DFT results

crystal  space group  case  functional  result  experimental value
Mo4AlGeC2  P-6m2  -  r²SCAN  near-Fermi-level density of states (DOS, window half-width ≈ 0.2 eV) 0.540 states/eV per atom  -
Cd4Mg3ZnS2Te6  Cm  shear strain of +1.5% between the [010] and [100] directions  vdW-DF-C09  effective mass of electrons 0.12 m0  -
NbCo4Ge3  I4/mmm  -  PBEsol+DMFT  max. long-lived d moment (PM state) 0.315 Bohr magnetons; largest instantaneous d-electron local moment 1.699 Bohr magnetons; ratio of the quasiparticle effective mass to the band mass 1.523  -
CrInTe4  P2/m  -3% uniaxial deformation along [010]  r²SCAN  magnetic moment 0.0 Bohr magnetons per atom  -
Nb3Co3Pt2  Pmm2  on the lattice of Mo3Co3Pt2  EV93  magnetic moment 0.4 Bohr magnetons per atom  -
FeCu  P4/mmm  -  PBEsol+DMFT  max. long-lived d moment (PM state) 2.080 Bohr magnetons; largest instantaneous d-electron local moment 2.475 Bohr magnetons  -
GaNF  C2/m  -  sX-LDA  calculated direct band gap 3.333 eV  -
monoclinic bismuth oxide  -  +2% uniaxial deformation along [100]  HSE06  calculated energy band gap 3.2 eV  unstrained Bi2O3 (α, monoclinic, P21/c): band gap 2.8 eV